Computed values

Compound & Space group & System & Functional & Remark & Result \\
\hline
HfZrO4 & P-1 & Zn on Hf's site, an ordered alloy & r²SCAN with HSE06 band edges + a polaron self-interaction correction & a charge may not be stable & zero-phonon line for electron capture in charge state -1 4.14 eV; dFC (electron capture, initial charge state -1) 1.13 eV; mean phonon energy ħω for electron capture at q = -1 50 meV; S (Huang–Rhys, lower bound) for e⁻ capture at q = -1 22.4; classical barrier for nonradiative electron capture in the -1 charge state 2.02 eV; FWHM at 300 K of the luminescence from electron capture by a centre of charge -1 0.65 eV \\
GaAlSb2 & P-4m2 & Ta on Ga's site, an ordered alloy & DD-RSH-CAM & - & zero-phonon line for electron capture in charge state +1 0.98 eV; dFC (electron capture, initial charge state +1) 0.08 eV; PL band maximum ħω_max for radiative capture of a CBM electron in charge state +1 0.90 eV; FWHM at 300 K of the luminescence from electron capture by a centre of charge +1 0.15 eV \\
sphalerite (ZnS) & - & Ru at an interstitial site (Ru_i) & DD-RSH-CAM & a lower state may be missing; this method missed its lab check on levels & zero-phonon line for electron capture in charge state +2 2.41 eV; dFC (electron capture, initial charge state +2) 0.64 eV; mean phonon energy ħω for electron capture at q = +2 30 meV; S (Huang–Rhys, lower bound) for e⁻ capture at q = +2 21.0; classical barrier for nonradiative electron capture in the +2 charge state 1.23 eV; PL band maximum ħω_max for radiative capture of a CBM electron in charge state +2 1.77 eV \\
ordered Mg0.125Zn0.875Se & F-43m & Rh substitutional on Zn (Rh_Zn), an ordered alloy, on the 4b site with 4 Se neighbours at a mean 2.47 Å & DD-RSH-CAM & - & no-phonon line energy for hole trapping by the defect in charge state -1 2.42 eV; dFC (hole capture, initial charge state -1) 0.29 eV; mean phonon energy of the q → q + 1 hole-capture transition with q = -1 21 meV; lower limit on the Huang–Rhys factor for hole capture by a center of charge -1 13.6; classical barrier for nonradiative hole capture in charge state -1 3.88 eV; Eem (radiative h⁺ capture, initial charge -1) 2.12 eV \\